First-principles data

Task: estimate the r2SCAN result for InTaO4 [C2/m] (+1.5% uniaxial strain along [010]).
Answer: maximum first-shell bond length around tantalum 2.256 Å and avg. transverse strain ε_T -0.461 %